We ran rev-vdW-DF2 on a 6-atom Sb cluster on 4H-SiC(0001), with one H on each top Si atom (unreacted with the surface) (remark: the same calculation in r2SCAN+rVV10 missed its lab check; the flat form isn't level) and found that its ΔE(upright or heaped − flat-lying) is -1.69 eV.
We ran r²SCAN+rVV10 on a 3-atom W cluster on bare rutile TiO2(110) (unreacted with the surface) (remark: this method missed its lab check; rests on an intact structure that is metastable against reacting with the surface; depends on the slab's thickness) and found that its ΔE(upright or heaped − flat-lying) is 0.10 eV.
When Pt_5 cluster supported on a MoTe2 monolayer (not reacted with the substrate) is calculated with DFT-PBEsol (remark: the same calculation in r2SCAN+rVV10 missed its lab check), the ΔE(upright or heaped − flat-lying) is -0.62 eV.
When a 6-atom Cu cluster on bare monoclinic WO3(001) (unreacted with the surface) is calculated with rev-vdW-DF2 (remark: the same calculation in r2SCAN+rVV10 missed its lab check; the flat form isn't level), the ΔE(upright or heaped − flat-lying) is -0.68 eV.
When Fe_5 on 2D hexagonal BN (monolayer) (not reacted with the substrate) is calculated with rev-vdW-DF2 (remark: the same calculation in r2SCAN+rVV10 missed its lab check), the ΔE(upright or heaped − flat-lying) is -1.20 eV.
We ran DFT-PBEsol on a 2-atom Bi cluster on bare GaAs(110) (unreacted with the surface) (remark: the same calculation in r2SCAN+rVV10 missed its lab check) and found that its ΔE(upright or heaped − flat-lying) is 1.18 eV.
We ran DFT-PBEsol on a cluster of 3 Mg atoms on the bare monoclinic HfO2(-111) surface (not reacted with the substrate) (remark: the same calculation in r2SCAN+rVV10 missed its lab check) and found that its ΔE(upright or heaped − flat-lying) is 0.69 eV.
We ran RPBE on 6-atom palladium cluster on the (111) surface of iridium (not reacted with the substrate) (remark: the same calculation in r2SCAN+rVV10 missed its lab check; a larger cell may hold a lower, longer shape) and found that its ΔE(upright or heaped − flat-lying) is 1.01 eV.
We ran r²SCAN+rVV10 on ZnO(10-10)-supported Mn_3 (clean surface, wurtzite phase) (not reacted with the substrate) (remark: this method missed its lab check; rests on an intact structure that is metastable against reacting with the surface) and found that its ΔE(upright or heaped − flat-lying) is 0.37 eV.
We ran r²SCAN+rVV10 on a Cu cluster with 3 atoms on θ-TaN(0001), the next N sites being fully occupied by NH (not reacted with the substrate) (remark: this method missed its lab check; rests on an intact structure that is metastable against reacting with the surface; the program warned about an electronic state; the slab's magnetism may be an artefact; an idealized termination) and found that its ΔE(upright or heaped − flat-lying) is -1.10 eV.
When Re_4 on clean W-terminated WC(0001) (not reacted with the substrate) is calculated with DFT-PBEsol (remark: the same calculation in r2SCAN+rVV10 missed its lab check), the ΔE(upright or heaped − flat-lying) is 1.71 eV.
We ran rev-vdW-DF2 on a 3-atom indium cluster supported on β-Si3N4(10-10) bearing 4.5 NH2 and 4.5 NH per square nanometre (not reacted with the substrate) (remark: the same calculation in r2SCAN+rVV10 missed its lab check; may include a change of the surface itself; the flat form isn't level) and found that its ΔE(upright or heaped − flat-lying) is 0.17 eV.
When a cluster of 5 Mo atoms on the bare monoclinic ZrO2(-111) surface (not reacted with the substrate) is calculated with rev-vdW-DF2 (remark: the same calculation in r2SCAN+rVV10 missed its lab check), the ΔE(upright or heaped − flat-lying) is -0.83 eV.
We ran rev-vdW-DF2 on a 5-atom Bi nanocluster on a single-layer 1T-SnS2 nanosheet (not reacted with the substrate) (remark: the same calculation in r2SCAN+rVV10 missed its lab check) and found that its ΔE(upright or heaped − flat-lying) is -1.38 eV.
We ran r²SCAN+rVV10 in VASP on 4-atom niobium cluster on the (111) surface of aluminum (not reacted with the substrate) (remark: this method missed its lab check; rests on an intact structure that is metastable against reacting with the surface) and found that its ΔE(upright or heaped − flat-lying) is 0.89 eV.
We ran r²SCAN+rVV10 on Sb_2 adsorbed on pristine CoSi2(111) with an outermost Si-Co-Si trilayer (not reacted with the substrate) (remark: this method missed its lab check) and found that its ΔE(upright or heaped − flat-lying) is 2.91 eV.
When Mg_5 cluster supported on a MoSe2 monolayer (not reacted with the substrate) is calculated with rev-vdW-DF2 (remark: the same calculation in r2SCAN+rVV10 missed its lab check), the ΔE(upright or heaped − flat-lying) is 0.46 eV.
We ran r²SCAN+rVV10 on Zn_6 on clean Si(100)-p(2×2) with buckled dimers (not reacted with the substrate) (remark: this method missed its lab check) and found that its ΔE(upright or heaped − flat-lying) is 1.17 eV.
When a 2-atom antimony nucleus on the clean ZrN(100) surface (not reacted with the substrate) is calculated with RPBE (remark: the same calculation in r2SCAN+rVV10 missed its lab check; the program warned about an electronic state), the ΔE(upright or heaped − flat-lying) is 1.06 eV.
When a 2-atom Re cluster on α-cristobalite SiO2(101) with 2.4 OSiMe3 and 2.4 OH per nm² (unreacted with the surface) is calculated with r²SCAN+rVV10 (remark: this method missed its lab check; may include a change of the surface itself; an atom lies within the surface; rests on an intact structure that is metastable against reacting with the surface), the ΔE(upright or heaped − flat-lying) is -0.36 eV.
We ran DFT-PBEsol on 6-atom niobium cluster on the (111) surface of platinum (not reacted with the substrate) (remark: the same calculation in r2SCAN+rVV10 missed its lab check) and found that its ΔE(upright or heaped − flat-lying) is 0.54 eV.
We ran DFT-PBEsol on Sn_3 on F-terminated TiN(111), F filling every site of the next N layer (not reacted with the substrate) (remark: the same calculation in r2SCAN+rVV10 missed its lab check; an idealized termination) and found that its ΔE(upright or heaped − flat-lying) is 0.01 eV.
We ran r²SCAN+rVV10 on 5-atom rhenium cluster on the (0001) surface of titanium (not reacted with the substrate) (remark: this method missed its lab check; the slab's magnetism may be an artefact) and found that its ΔE(upright or heaped − flat-lying) is 2.04 eV.
We ran r²SCAN+rVV10 on a 5-atom Mg nanocluster on a single-layer 1T-PtSe2 nanosheet (not reacted with the substrate) (remark: this method missed its lab check; rests on an intact structure that is metastable against reacting with the surface; the flat form isn't level) and found that its ΔE(upright or heaped − flat-lying) is 0.03 eV.